Simulation summary

| Compound | Case | Theory | Remark | Preferred charge state for a Fermi level at the valence band top of amorphous In2O3 [e] | Stable charge state at the CBM of amorphous In2O3 [e] |
|---|---|---|---|---|---|
| oxygen vacancy with incorporated sulfur near the interface between amorphous HfO2 and the amorphous In2O3 beneath it | 0.0 Å into the a-HfO2 from interface 1 | r²SCAN | one site in one model; shallow levels aren't counted; the defect moves or rebonds away from this site; includes a wider rearrangement of the stack; a more oxidized form may be more stable; its depth differs with its charge | 6 | 0.00 |